We ran r2SCAN on the (10-10) surface of CaSn2Te3 [P-3m1] (7.7-Å-thick slab) and found that its ionization energy is 4.92 eV. We ran LDA on the (110) surface of Mg3BN3 [P4/mmm] (4.4 Å film) and found that its ionization energy is 4.50 eV. When the (110) surface of Ba2MgSeO6 [Fm-3m] (5.6-Å-thick slab) is calculated with HSE06, the ionization energy is 6.17 eV. We ran PBEsol+D3(BJ) on a (110) film of Bi3SbS6 (about 8 Å thick (on the ordered crystal's own axes), with Te for the outermost S) and found that its ionization energy is 5.00 eV. When the (10-11) surface of hexagonal Y2O3 [P-3m1] (22.1-Å-thick slab) is calculated with HISS, the ionization energy is 2.83 eV. We ran PBEsol on the (110) surface of KHgTlTe [F-43m] (11.3-Å-thick slab) (remark: doubtful: the cells may differ in a second way, such as a distortion that only some of them made, so their differences needn't come from the stated change) and found that its ionization energy is 3.86 eV. We ran HISS on a 2D sheet of PtSSe [Cm] (2L) (remark: doubtful: this k-mesh is coarse for a metal) and found that its ionization energy is 6.24 eV. We ran HSE06 on the (100) surface of Cs2MoOF5 [I4mm] (9.7-Å-thick slab) and found that its ionization energy is 5.86 eV. We ran HLE17 on the (100) surface of Cu2SiSeTe2 [Cmc21] (12.2 Å film) and found that its ionization energy is 5.90 eV. We ran r2SCAN on the (10-10) surface of MgPb3S2Se2 [R-3m] (4.7 Å film) and found that its ionization energy is 5.03 eV. When a neutral Te vacancy defect (site 2 of 2) in a sheet of Mo2SSeTe2 (cell size N_atoms = 36) is calculated with HSE06 (remark: doubtful), the ionization energy is 5.57 eV. When the (11-20) surface of Cd3Zn2S2Se3 [R3m] (4.1-Å-thick slab) is calculated with PBEsol+D3(BJ), the ionization energy is 6.04 eV.